Calculated properties

formula, system, theory, remark, result
4H-SiC, "cobalt replacing silicon, 4H polytype, charge 0, spin 1/2, on the hexagonal site of Si, about Cs symmetry, nucleus: Si with 4 C at 1.88 to 1.90 Å, 3.08 Å from the atom with the most spin, mean of 2 alike", r2SCAN on HSE06 geometries, may be spin-contaminated, site spin magnetisation (Voronoi-cell integration) 0.003 electrons
Ti(HBr)NBr3* → TiNBr3* + HBr* on N/Ti-terminated TiN(100), -, harmonic transition-state theory on RPBE//rev-vdW-DF2, "freeing the products takes more than this barrier; only an estimate, as no saddle converged; a reactant or product has no intact minimum", log10 k_fwd (s⁻¹) at 200 °C 12.6; log10 k_fwd (s⁻¹) at 300 °C 12.5; log10 k_fwd (s⁻¹) at 400 °C 12.5
β-Si3N4, "boron replacing silicon neighboring phosphorus replacing silicon, charge +1, spin 1/2, about C1 symmetry, nucleus: N with 3 Si at 1.74 Å, 2.83 Å from the atom with the most spin", DD-PBE0 on HSE06 geometries, -, ¹⁴N Fermi contact hyperfine constant 5.73 MHz; ¹⁴N dipolar HFCC A_dip (A∥ = A_iso + 2A_dip) 4.93 MHz; ¹⁴N quadrupole coupling constant e²qQ/h -1.48 MHz; site spin magnetisation (Voronoi-cell integration) 0.085 electrons
reaction Ti(N(CH3)2)2Cl* + AlH(CH3)2Cl* → Ti(N(CH3)2)2(CH3)Cl* + AlH(CH3)Cl* on Al-terminated γ-TiAl(110), -, harmonic transition-state theory on RPBE//rev-vdW-DF2, "a lower path, on which other bonds change too, may exist; the barrier may be far too high, as the path may not begin at the reactant's lowest pose", "log10(k_rev/s⁻¹) at 300 °C, per site at unit coverages -0.3"